Calculated properties

Task: estimate the r2SCAN on HSE06 geometries result for Sc on Si's site next to vanadium (V, which isn't a vacancy) on Si's site in 4H-SiC in P63mc (4H polytype, charge -1, spin 1/2, on the quasi-cubic site of Si and the quasi-cubic site of Si, about C1 symmetry, nucleus: Si with 4 C at 1.83 to 1.91 Å, 3.09 Å from the atom with the most spin) (remark: the isotropic part lacks core polarization).
Answer: A$_{iso}$(²⁹Si) -40.7 MHz and axial component b of the ²⁹Si hyperfine tensor (A∥ = a + 2b) -1.71 MHz